A Ga atom (bonded to 4 O at 1.81 to 1.87 Å) in low-density amorphous InGaZnO₄ (5.53 g/cm³) (non-defective cell, melt-quench realization 4) was studied in HSE06 on r2SCAN geometries (remark: such values missed their lab check; a learned potential made the glass), where its ⁷¹Ga quadrupole coupling C_Q (eQV_zz/h) equals 19.9 MHz.